Simulation summary

formula, space group, case, theory, result
RuCo2Ni3Al6 intermetallic, "Pmm2, orthorhombic", "point defect Ga_Ni (next to 8 Al, 5 Ni and 1 Ru), 1 out of 6", r2SCAN meta-GGA, density of states within about 0.4 eV of the Fermi energy 0.308 states/eV per atom; spin polarization P close to the Fermi level 2.63 %; cell spin magnetic moment 3.136 Bohr magnetons; largest single-site spin moment (m_max) 0.994 Bohr magnetons
Hf3TiAl8, R3m, "Nb substituting for Ti, 1 in 4", r2SCAN meta-GGA, density of states within about 0.4 eV of the Fermi energy 0.387 states/eV per atom